formula  system  functional  remark  result
an adlayer of CH3 on Co/Si-terminated CoSi2(110)  1.21 nm² cell  RPBE//rev-vdW-DF2  not checked against measurements; a forced packing, past saturation  coverage-averaged adsorption energy at 13.2/nm², per adsorbate, negative when stable -0.61 eV
an adlayer of CO on Rh(211)  1.07 nm² cell  RPBE//rev-vdW-DF2  at best metastable in rev-vdW-DF2; a forced packing, past saturation; may be far too high, as forms that rebuild the surface were set aside  coverage-averaged adsorption energy at 17.8/nm², per adsorbate, negative when stable -0.30 eV
surface-bound CO on the Si-terminated (112) plane of tetragonal-phase MoSi<sub>2</sub>  lateral cell area: 1.24 nm²  rev-vdW-DF2  not checked against measurements  coverage-averaged adsorption energy at 0.8/nm², per adsorbate, negative when stable -0.78 eV
adsorbed layer of NO on Si-terminated Mo<sub>5</sub>Si<sub>3</sub>(110)  lateral cell area: 1.01 nm²  rev-vdW-DF2  not checked against measurements; the surface itself rearranges  coverage-averaged adsorption energy at 9.9/nm², per adsorbate, negative when stable -1.97 eV; coverage-averaged adsorption energy at 10.9/nm², per adsorbate, negative when stable -1.92 eV